Compound	Space group	Functional	Result
B3N2P	I-4m2	GFN1-xTB (tight binding)	C33 535.2 GPa; C44 264.1 GPa; Voigt-Reuss-Hill Poisson ratio ν_VRH 0.173; hardness (Vickers, empirical estimate) 34.91 GPa; polycrystalline longitudinal elastic wave velocity vl 13.43 km/s; transverse acoustic velocity vT in polycrystalline form 8.442 km/s
In3Ga3AlP7 (indium gallium aluminum phosphide)	R3m, No. 160	r²SCAN	electron effective mass 0.13 m_e